Calculations on CsCl-type CuBe with r2SCAN yield a highest phonon energy ħω_max of 60 meV.